Na5VS4 (P21/m)
functional: HSE06
largest atomic moment: 1.70 μB
magnetisation: 0.00 T
lead of parallel spins over the best other order: -1 meV per magnetic atom

AuGa2Te4 (R-3m)
functional: optB86b-vdW
magnetic moment: 0.00 μB per atom